When an O atom (bonded to 1 In, 1 Ga and 1 Zn; 3.06 Å from the defect) at an O vacancy (charge +2; the missing O was bonded to 2 In and 1 Zn; nearest metals Zn at 2.8 Å, In at 2.9 Å, Zn at 3.2 Å, In at 3.3 Å and Ga at 3.6 Å) in low-density non-crystalline InGaZnO4 (mass density 5.53 g/cm³) is calculated with LAK on r²SCAN geometries (remark: such values missed their lab check; a learned potential made the glass), the ¹⁷O quadrupolar coupling constant C_Q is 4.67 MHz.